DFT results

W2MoSiC4 (space group P3m1), B substituting for C (next to 3 Mo and 1 W), 1 in 16; r2SCAN; electronic DOS in a window of about ±0.4 eV centered on the Fermi energy: 0.454 states/eV per atom
CNb2Sb (space group #166), (11-20)-oriented surface, film thickness 6.5 Å; BLYP; computed electronic band gap: 0.00 eV
Bi2GeS2Te2 (space group #160), 2D sheet, 2L; LDA (remark: doubtful); work function Φ: 4.17 eV
FrK2NbO4 (space group #121); PET-MAD-S 1.6 (machine-learned potential) (remark: without LO-TO splitting); highest phonon wavenumber at q = 0 (without LO–TO splitting): 780 cm^-1
NbPt9Zn2 (space group #123), neutral Pt monovacancy (V_Pt) (site 4 of 4), calculated in a cell of 24 atoms; r2SCAN; average outward displacement of the defect's nearest neighbors: -0.039 Å; largest displacement of a host atom: 0.091 Å
AgCu3Ni (space group #160); r2SCAN; electronic DOS in a window of about ±0.2 eV centered on the Fermi energy: 0.441 states/eV per atom; spin polarization ratio near the Fermi energy: -28.00 %; highest spin moment of any atom: 0.475 Bohr magnetons
InLaPo2 (space group #38), neutral Cu in an interstitial position (Cu_i), 24-atom supercell, referenced to the pure elements; r2SCAN; defect formation energy: 1.22 eV
Al3InN4 (space group #38), neutral N monovacancy (V_N) (next to 3 Al and 1 In), 32-atom supercell, referenced to the pure elements; HSE06 (remark: doubtful: it includes the strain energy of another functional's geometry); defect formation energy: 4.20 eV
Al3Nb2Rh (space group #194), (10-10)-oriented surface, film thickness 9.0 Å; HSE12 (remark: doubtful: it includes the strain energy of another functional's geometry); surface formation energy: 2.00 J m-2
ClGdO3Se (space group #62), (010)-oriented surface, film thickness 10.5 Å; HSE06; computed electronic band gap: 5.62 eV
MgO8Zn7 (space group #160), neutral O monovacancy (V_O) (site 4 of 8), 48-atom supercell, referenced to the pure elements; MACE-MPA-0 (machine-learned potential); defect formation energy: 4.26 eV
FeInZr2 (space group #123); PBEsol; C13: 112.9 GPa; C33: 137.5 GPa; C44: 4.05 GPa; highest spin moment of any atom: 1.019 Bohr magnetons; Voigt-Reuss-Hill Poisson ratio ν_VRH: 0.436
CaCu3 (space group R-3m), Hf substituting for Ca, 1 in 8; r2SCAN; electronic DOS in a window of about ±0.4 eV centered on the Fermi energy: 0.403 states/eV per atom
Mg8Au3Bi2 (space group Cmmm); mBEEF; electronic DOS in a window of about ±0.4 eV centered on the Fermi energy: 0.274 states/eV per atom
CaO2Zn (space group #62); PBEsol; formation energy: -2.25 eV atom⁻¹
Mn2Ge (space group P-62m); MACE-MPA-0 (machine-learned potential) (remark: doubtful: it relaxed to a cell whose proportions differ from the given one's by over 8%); min. optical phonon freq. at Γ (imag. as negative): 105.3 cm^-1